Simulation summary

| formula | space group | case | functional | remark | lattice thermal conductivity along the a axis [W m⁻¹ K⁻¹] | lattice thermal conductivity κl in the b direction [W m⁻¹ K⁻¹] | lattice thermal conductivity along the c axis [W m⁻¹ K⁻¹] |
|---|---|---|---|---|---|---|---|
| SnMoO2 | No. 13 | 600 K | r2SCAN+U+rVV10 | metallic, and in good metals electrons carry most of the heat; the lattice part leaves out scattering by electrons, so may be too high | 2.4 | 3.5 | 3.8 |